{"compound": "AlB2-type CrB2", "space_group": "P6/mmm", "system": "+1% biaxial strain in the (0001) plane", "method": "vdW-DF2", "remark": "doubtful", "elastic strain energy [meV per atom]": 2.851, "average of the two in-plane principal stresses (tension taken as positive) [GPa]": 5.656}
{"compound": "Ta8Co", "space_group": "I4/mmm, tetragonal", "system": "-3% biaxial strain in the (001) plane", "method": "EAM (force field)", "elastic strain energy [meV per atom]": 15.95, "average of the two in-plane principal stresses (tension taken as positive) [GPa]": -4.835}
{"compound": "YScO3", "space_group": "Pnma", "system": "+1% uniaxial strain along [100]", "method": "SevenNet-0+D3(BJ) (machine-learned potential)", "elastic strain energy [meV per atom]": 0.876, "tension-positive uniaxial stress [GPa]": 2.291}
{"compound": "wurtzite InAs", "space_group": "P6_3mc, hexagonal", "system": "+3% uniaxial strain along [0001]", "method": "PET-MAD-S 1.6 (machine-learned potential)", "elastic strain energy [meV per atom]": 7.657, "tension-positive uniaxial stress [GPa]": 2.876}
{"compound": "MoPt5Cu4", "space_group": "P4/mmm", "system": "-1% biaxial strain in the (001) plane", "method": "EAM (force field)", "elastic strain energy [meV per atom]": 1.069, "average of the two in-plane principal stresses (tension taken as positive) [GPa]": -1.301}
{"compound": "TiPdAu6", "space_group": "C2/m", "system": "-2% uniaxial strain along [100]", "method": "EAM (force field)", "elastic strain energy [meV per atom]": 1.464, "tension-positive uniaxial stress [GPa]": -1.332}
{"compound": "KNbO3", "space_group": "Amm2, orthorhombic", "system": "+4.5% shear strain between [001] and [100]", "method": "DFT (PBEsol)", "elastic strain energy [meV per atom]": 6.728, "shear stress [GPa]": 3.805}
{"compound": "HfZrPt12In2", "space_group": "I4/mmm, tetragonal", "system": "+1.5% biaxial strain in the (110) plane", "method": "PET-MAD-S 1.6 (machine-learned potential)", "elastic strain energy [meV per atom]": 5.237, "average of the two in-plane principal stresses (tension taken as positive) [GPa]": 3.454}
{"compound": "TiRh", "space_group": "P4/mmm", "system": "-3% uniaxial strain along [001]", "method": "TM", "remark": "doubtful", "elastic strain energy [meV per atom]": 2.958}
{"compound": "TaNb6Co6", "space_group": "R-3m", "system": "-1.5% biaxial strain in the (10-10) plane", "method": "SevenNet-l3i5 (machine-learned potential)", "elastic strain energy [meV per atom]": 5.357, "average of the two in-plane principal stresses (tension taken as positive) [GPa]": -4.026}
{"compound": "Nb3B2", "space_group": "P4/mbm, tetragonal", "system": "+3% uniaxial strain along [110]", "method": "PET-MAD-S 1.6 (machine-learned potential)", "elastic strain energy [meV per atom]": 11.32, "tension-positive uniaxial stress [GPa]": 9.371}
{"compound": "Pb6S5Se", "space_group": "C2/m", "system": "-0.8% uniaxial strain along [100]", "method": "DFT (PBEsol)", "elastic strain energy [meV per atom]": 0.337, "tension-positive uniaxial stress [GPa]": -0.492}